alpha-quartz silica, Al_Si–Ge_Si complex, charge 0, spin 1/2, about C1 symmetry, nucleus: Al with 4 O at 1.69 to 1.84 Å, part of the defect, 1.84 Å from the atom with the most spin | HSE06 (remark: HSE06, which gave the structure, may spread the hole too far; the isotropic part lacks core polarization) | ²⁷Al isotropic hyperfine coupling constant -24.3 MHz | b(²⁷Al) = (A∥ − A_iso)/2 0.79 MHz
2H-aluminum nitride, O_N defect, charge 0, spin 1/2, about Cs symmetry, nucleus: Al with 4 N at 1.87 to 1.90 Å, 3.12 Å from the atom with the most spin, mean of 2 alike | HSE06 (remark: this charge is never the stable one; the isotropic part lacks core polarization) | ²⁷Al isotropic hyperfine coupling constant 32.2 MHz | b(²⁷Al) = (A∥ − A_iso)/2 1.59 MHz
α-aluminum oxide, Ge_Al–V_Al complex, charge +1, spin 3/2, about C3 symmetry, nucleus: Al with 6 O at 1.79 to 2.04 Å, 1.94 Å from the atom with the most spin, mean of 3 alike | HSE06 (remark: a state with opposed spins is lower; the ground state is unsure; the isotropic part lacks core polarization) | ²⁷Al isotropic hyperfine coupling constant -5.54 MHz | b(²⁷Al) = (A∥ − A_iso)/2 0.47 MHz
IGZO [P2/m, monoclinic], Al_Ga–Fᵢ complex, Ga and Zn ordered in rows, charge +2, spin 3/2, about C1 symmetry, nucleus: Al with 5 O at 1.82 to 1.96 Å and 1 F at 1.84 Å, part of the defect, 1.96 Å from the atom with the most spin | PBEsol on HSE06 geometries (remark: the isotropic part lacks core polarization) | ²⁷Al isotropic hyperfine coupling constant -7.67 MHz | b(²⁷Al) = (A∥ − A_iso)/2 0.42 MHz
4H-silicon carbide, Al_Si–V_C complex, 4H polytype, charge -2, spin 1/2, on the hexagonal site of Si and the quasi-cubic site of C, about Cs symmetry, nucleus: Al with 3 C at 2.05 to 2.11 Å and 1 Si at 2.64 Å, part of the defect, 2.74 Å from the atom with the most spin | r²SCAN on HSE06 geometries (remark: the isotropic part lacks core polarization) | ²⁷Al isotropic hyperfine coupling constant -22.6 MHz | b(²⁷Al) = (A∥ − A_iso)/2 4.98 MHz
rutile tin dioxide, Al_Sn defect, charge +1, spin 1, about C1 symmetry, nucleus: Al with 6 O at 1.84 to 2.10 Å, part of the defect, 2.09 Å from the atom with the most spin | r²SCAN on HSE06 geometries (remark: the isotropic part lacks core polarization) | ²⁷Al isotropic hyperfine coupling constant -13.3 MHz | b(²⁷Al) = (A∥ − A_iso)/2 -0.34 MHz
c-silicon, Al_Si–Coᵢ complex, charge 0, spin 1, about C3v symmetry, nucleus: Al with 4 Si at 2.38 to 2.47 Å and 1 Co at 2.42 Å, part of the defect, 2.42 Å from the atom with the most spin | HSE06 (remark: the isotropic part lacks core polarization) | ²⁷Al isotropic hyperfine coupling constant 2.38 MHz | b(²⁷Al) = (A∥ − A_iso)/2 -1.16 MHz
cubic indium(III) oxide, Al_In defect, charge +1, spin 1/2, on the In site with 6 O at a mean 2.19 Å, about C2 symmetry, nucleus: Al with 6 O at 1.93 to 2.00 Å, part of the defect, 1.93 Å from the atom with the most spin | DD-PBE0 on HSE06 geometries (remark: the isotropic part lacks core polarization) | ²⁷Al isotropic hyperfine coupling constant -30.2 MHz | b(²⁷Al) = (A∥ − A_iso)/2 -0.55 MHz
β-silicon nitride, Al_Si–C_N complex, charge +1, spin 1/2, on the N site with 3 Si at a mean 1.73 Å, about C1 symmetry, nucleus: Al with 3 N at 1.78 to 1.79 Å and 1 C at 2.26 Å, part of the defect, 2.26 Å from the atom with the most spin | DD-PBE0 on HSE06 geometries (remark: the isotropic part lacks core polarization) | ²⁷Al isotropic hyperfine coupling constant 9.07 MHz | b(²⁷Al) = (A∥ − A_iso)/2 10.0 MHz